A15 V3Co, germanium atom occupying a vanadium lattice site, 1/24 substitution by r2SCAN → substitution energy -0.14 eV
molybdenum mononitride (space group Pm-3m, cubic), neutral carbon interstitial, Mo-rich limit, 24-atom supercell by r2SCAN+SOC → formation energy 0.14 eV
HfAuAl (space group P63/mmc) by PET-OMat-S (machine-learned potential) → formation energy -0.55 eV/atom
EuPO4 (space group P21/c), neutral O vacancy (site 2 of 4), 24-atom cell, from the pure elements by HSE06 (remark: doubtful: it includes the strain energy of another functional's geometry) → formation energy 5.42 eV
cubic Laves phase TiCr2, lithium atom occupying a titanium lattice site, 1/8 substitution by SevenNet-l3i5 (machine-learned potential) → substitution energy 1.25 eV
Mn-Fe-Ni compound MnFe3Ni (space group R3m, rhombohedral), (11-20) face, thickness t = 7.3 Å by PBEsol (remark: doubtful) → surface energy 3.07 J/m2
cadmium magnesium oxide CdMg5O6 (space group Cm, monoclinic) by PBEsol → formation energy -2.41 eV/atom
La2IrPd (space group Amm2), (010) surface, 7.9 Å film by mBEEF → calculated band gap 0.00 eV
Mg-Zn-Ga compound MgZnGa (space group P-6m2, hexagonal) by PET-OMat-S (machine-learned potential) → formation energy -0.11 eV/atom
HfSe3 (space group P21/m), Al substituting for Se (site 2 of 3), 1 in 24 by rVV10 → density of states within about 0.4 eV of the Fermi level 0.188 states/eV per atom
ZnAlNO (space group Pca2_1, orthorhombic) by r2SCAN → formation energy -1.69 eV/atom
La-Ta-Ir compound LaTa2Ir2 (space group I4/mmm, tetragonal) by revTPSS → formation energy -0.48 eV/atom
ordered Cd0.8Hg0.2O(100) surface (space group C2/m, monoclinic), thickness t = 14.4 Å by HSE06 → ionization potential 5.17 eV
tin bismuth selenide SnBiSe3 (space group P2_1/m, monoclinic), (010) face, thickness t = 4.0 Å by r2SCAN → ionization potential 4.73 eV
ordered CoGa0.5Al0.5(110) surface (space group Fm-3m, cubic), thickness t = 10.0 Å by r2SCAN (remark: doubtful: the cells may be in different spin or electronic states, so their differences needn't come from the stated change) → work function 4.92 eV
molybdenum nitride Mo2N3 (space group Cm, monoclinic), (010) face, thickness t = 4.3 Å by HISS → calculated smallest direct gap 0.642 eV
Pt-In compound Pt4In (space group C2/c, monoclinic) by r2SCAN → lattice constant a 6.965 Å, lattice constant b 14.01 Å, lattice constant c 4.178 Å
palladium selenide Pd3Se2 (space group Cmcm, orthorhombic) by MACE-MPA-0 (machine-learned potential) → shear modulus (Hill average) 18.12 GPa, Young's modulus (Hill average) 51.16 GPa, Poisson's ratio (Hill average) 0.412, longitudinal speed of sound in a polycrystal 3.654 km/s, transverse speed of sound in a polycrystal 1.415 km/s, elastic Debye temperature 183.9 K
cadmium mercury sulfide Cd5Hg7S12 (space group Pm, monoclinic) by Stillinger-Weber (force field) → transverse speed of sound in a polycrystal 2.176 km/s, elastic Debye temperature 247.4 K
Ca-Cu-Zn compound CaCu4Zn4 (space group I4/m, tetragonal), (101) face, thickness t = 7.6 Å by r2SCAN → work function 4.04 eV
rubidium plutonium chloride Rb2PuCl6 (space group P-3m1, trigonal), bismuth atom occupying a plutonium lattice site, x_Bi = 16.7% by PBEsol+U (remark: doubtful: the moment doesn't fit the electron count, so bands are partly filled on this k-mesh) → net spin moment of the cell 20.47 μB, largest spin moment on one atom 3.991 μB
BiAs3Se6(010) surface (space group P2_1/m, monoclinic), thickness t = 7.7 Å by LDA → ionization potential 5.47 eV
Pb7S3Se4 (space group C2/m, monoclinic), neutral selenium-on-sulfur antisite (site 2 of 2), 28-atom host supercell, chemical potentials taken from the elemental phases by LDA → formation energy 0.19 eV
RbAgC2 (space group P4/mmm), (110) surface, 9.5 Å film by r2SCAN → calculated smallest direct gap 2.795 eV